DFT results

In the lab, Mg3Bi2 (P-3m1) shows a formation enthalpy of -0.317 eV/atom. r²SCAN+rVV10 predicts that Mg3Bi2 in Pn-3m (no spin) has an enthalpy of formation of -0.19 eV per atom.
r²SCAN+rVV10 gives MnUO4 in Imma an enthalpy of formation of -2.92 eV per atom.
r²SCAN+rVV10 gives tetragonal FeNi2Pt in P4/mmm, no. 123 a ρ of 12.60 g/cm³, a formation energy ΔE_cp relative to the most competing phases of 65 meV per atom, a cohesive energy E_c of 5.39 eV per atom and a N(E_F) of 0.62 per eV per atom.
DFT (PBE) predicts that CsLaFeI7 in R3m has a ρ of 4.03 g/cm³, a formation energy ΔE_cp relative to the most competing phases of 78 meV per atom and a cohesive energy E_c of 2.86 eV per atom.
HSE06 hybrid DFT predicts that Li3YO3 in Pm-3m has a calculated E_gap of 3.33 eV.
r2SCAN meta-GGA gives LaAlSi in I41md a ρ of 4.67 g/cm³, a formation energy ΔE_cp relative to the most competing phases of -56 meV per atom, a cohesive energy E_c of 4.81 eV per atom and a N(E_F) of 0.11 per eV per atom.
r2SCAN meta-GGA gives monoclinic ScTiSi2 in P2_1/m, no. 11 a calculated E_gap of 0.00 eV.
In the lab, Tl2S (R-3) shows a band gap of 1.0 eV (approximate). HSE06 hybrid DFT predicts that trigonal Tl2S in P-3, no. 147 has a calculated minimum vertical gap between the valence and conduction bands of 1.39 eV.